α-Al2O3 in R-3c, N on O's site next to Zn on Al's site, in its lowest form at each charge
functional: HSE
remark: the supercell may bias an open shell's anisotropy; not checked against measurements
lowest principal value of the elastic dipole (positive if it expands the crystal) (charge -1, Fermi level at the valence band top): 5.2 eV
middle principal value of the elastic dipole (positive if it expands the crystal) (charge -1, Fermi level at the valence band top): 16.5 eV
highest principal value of the elastic dipole (positive if it expands the crystal) (charge -1, Fermi level at the valence band top): 17.0 eV

wurtzite GaN in P63mc, Si on Ga's site next to Zn on Ga's site, in its lowest form at each charge
functional: HSE
remark: not checked against measurements
lowest principal value of the elastic dipole (positive if it expands the crystal) (charge 0): -5.4 eV
middle principal value of the elastic dipole (positive if it expands the crystal) (charge 0): -5.0 eV
highest principal value of the elastic dipole (positive if it expands the crystal) (charge 0): -4.1 eV